Simulation summary

rhombohedral tin sesquisulfide [R3̄m] by the RPA on formation and cohesion (on r²SCAN's orbitals) => cohesive energy in the random-phase approximation 3.38 eV per atom